Calculated properties

Crystal; System; Theory; Result
transition state of the gas-phase ligand exchange Cu(P(CH3)3)(acac) + BH3 → CuH(P(CH3)3) + BH2OC(CH3)(CHC(CH3)(O)); "singlet path; acac: acetylacetonate"; ωB97X-D3(BJ); "forming B–O bond length 1.36 Å; Mayer bond order of the forming B-O bond 1.34"
first transition state in the aqueous cleavage of the B-O bond of B(OH)F-OSi(OH)3 (a cluster model of borosilicate glass) by HF2⁻ with NH4⁺; "3 further explicit waters, etchant at 1 mol/L, its parts already together, associative path; at this point: B-F forms"; B3LYP-D4/C-PCM; "interatomic distance r(B-O) for the bond to the departing group 1.380 Å; imag. freq. (abs. value) 244 cm⁻¹; forming B–F bond distance 1.987 Å; ∠(incoming group···central atom–leaving group) 99 degrees"